Ga_Ca in Ca3Ga2P4 (space group C2/c) (Wyckoff position 4e at (0, 0.1, 0.25)) was studied in r2SCAN with HSE06 band edges (remark: further charges may be stable), where its (0/1+) thermodynamic transition level above the valence band edge equals 0.52 eV, its (0/1+) thermodynamic transition level below the conduction band edge equals 1.17 eV, its (1-/0) thermodynamic transition level above the valence band edge equals 0.63 eV and its (1-/0) thermodynamic transition level below the conduction band edge equals 1.06 eV.